| formula | space group | case | method | remark | result |
|---|---|---|---|---|---|
| ordered Hf₀.₅Ti₀.₅MoC₂ | C2/m | - | DFT-r2SCAN | - | DOS near EF (about ±0.2 eV) 0.313 states/eV per atom |
| hcp Ag | P63/mmc | - | DFT-PBE | - | DOS near EF (about ±0.2 eV) 0.284 states/eV per atom; mean Fermi velocity ⟨vF⟩ 13.48 10⁵ m/s; ΔE vs. FCC 4.27 meV per atom |
| ordered HgS₀.₇₅Se₀.₂₅ | R3̄m | at p = 1.5 GPa | DFT-PBE | - | DOS near EF (about ±0.2 eV) 0.434 states/eV per atom |
| Be | P6₃/mmc | - | DFT-PBE | doubtful | DOS near EF (about ±0.2 eV) 0.060 states/eV per atom |